Simulation summary

r2SCAN+U run on NiCo₂(PO₄)₂ [C2/m, monoclinic] finished: calculated lowest direct bandgap = 3.02 eV